Calculated properties

| crystal | symmetry | case | functional | remark | result |
|---|---|---|---|---|---|
| Ta2Si | I4/mcm | Ga at the Ta position (GaTa), substitution level 1/16 | GGA-PBEsol | - | density of states within about 0.4 eV of the Fermi level 0.558 states/eV per atom |
| HfGaCr3Se8 | R3m | neutral H interstitial defect (H(i)), 26-atom simulation cell | GGA-PBEsol | doubtful: the moment doesn't fit the electron count, so bands are partly filled on this k-mesh | density of states within about 0.4 eV of the Fermi level 0.256 states/eV per atom; spin polarisation near the Fermi level -8.17 %; net spin moment of the cell 17.27 μB; largest spin moment on one atom 2.774 μB |
| A15 Nb3Ge | - | Li at the Ge position (LiGe), substitution level 1/8 | GGA-PBEsol | - | density of states within about 0.4 eV of the Fermi level 1.113 states/eV per atom |
| Al12WTa3 | Immm | - | vdW-DF3-opt1 | - | density of states within about 0.4 eV of the Fermi level 0.282 states/eV per atom |
| Mn3Nb2Ge | R-3m | neutral vacant Ge site (VGe), 24-atom simulation cell | revTPSS | - | density of states within about 0.4 eV of the Fermi level 1.165 states/eV per atom; spin polarisation near the Fermi level 19.66 %; largest spin moment on one atom 1.868 μB |
| Sn4CuAu2 | C2/m | neutral Sn self-interstitial (Sn(i)), 28-atom simulation cell | GGA-PBEsol | - | density of states within about 0.4 eV of the Fermi level 0.380 states/eV per atom |
| ordered CoGe1.5Sn0.5 | Aem2 | - | r²SCAN | - | density of states within about 0.4 eV of the Fermi level 0.471 states/eV per atom |
| Al2Ga2Rh3RuTa4 | Imm2 | - | HISS | - | density of states within about 0.4 eV of the Fermi level 0.313 states/eV per atom; energy of mixing from Ta2Rh2GaAl and Ta2Ru2GaAl in the P-6m2 structure -18.75 meV/atom |
| Cu2Pd6B | Fm-3m | Ni at the Pd position (NiPd), substitution level 1/24 | HISS | doubtful | density of states within about 0.4 eV of the Fermi level 0.250 states/eV per atom |
| GaZn3Ag12 | P4/mmm | neutral Ag-on-Zn antisite (AgZn) (site 1 of 2), 32-atom simulation cell | GGA-PBEsol | - | density of states within about 0.4 eV of the Fermi level 0.267 states/eV per atom |
| InCuLa | P31m | Ga at the In position (GaIn), substitution level 1/9 | r²SCAN | - | density of states within about 0.4 eV of the Fermi level 0.597 states/eV per atom |
| VRu3Te6 | R-3 | - | BEEF-vdW | - | density of states within about 0.4 eV of the Fermi level 0.577 states/eV per atom |
| InCuAgAu | P3m1 | - | r2SCAN+SOC | - | density of states within about 0.4 eV of the Fermi level 0.268 states/eV per atom |
| fluorite-type In2Pt | - | Hf at the Pt position (HfPt), substitution level 1/8 | r2SCAN+D3(BJ)-ATM | - | density of states within about 0.4 eV of the Fermi level 0.396 states/eV per atom |
| ReMo3S6Te2 | P1 | I at the S position (IS) (site 6 of 6), substitution level 1/12 | r2SCAN+D3(BJ)-ATM+SOC | - | density of states within about 0.4 eV of the Fermi level 0.240 states/eV per atom |
| HfTaV2Ge2 | P4mm | Ti substituting for Hf, 1 in 4 | HSE | - | density of states within about 0.4 eV of the Fermi level 0.305 states/eV per atom |
| Sn6Zn6ZrLa5 | P3 | two solute atoms far from each other | SCAN+rVV10 | - | density of states within about 0.4 eV of the Fermi level 0.346 states/eV per atom |
| CuGe3As4 | Pmn2_1 | - | r2SCAN+D3(BJ)-ATM | - | density of states within about 0.4 eV of the Fermi level 0.227 states/eV per atom |
| ZnYGe | P6_3/mmc | Al at the Zn position (AlZn), substitution level 1/12 | HSE | - | density of states within about 0.4 eV of the Fermi level 0.203 states/eV per atom |
| IrTiSi | Pnma | Cr at the Ti position (CrTi), substitution level 1/8 | HSEsol | doubtful: the cells may be in different spin or electronic states, so their differences needn't come from the stated change | density of states within about 0.4 eV of the Fermi level 0.324 states/eV per atom |
| Zr2Co2Al | Immm | neutral Zr vacancy, 30-atom cell | BEEF-vdW | - | density of states within about 0.4 eV of the Fermi level 0.903 states/eV per atom |
| IrV2WO8 | Imm2 | In at the vanadium position (In(V)) (site 2 of 2), substitution level 1/6 | HSE12s | - | density of states within about 0.4 eV of the Fermi level 0.001 states/eV per atom; net spin moment of the cell 7 μB; largest spin moment on one atom 1.611 μB |
| CoInF6 | R-3 | Zn at the In position (ZnIn), substitution level 1/4 | HSE | - | density of states within about 0.4 eV of the Fermi level 0.018 states/eV per atom; net spin moment of the cell 17 μB; largest spin moment on one atom 3.625 μB |
| NbRu3Al2 | P4/mmm | Ga substituting for Al, 1 in 8 | r2SCAN+D3(BJ) | - | density of states within about 0.4 eV of the Fermi level 0.405 states/eV per atom |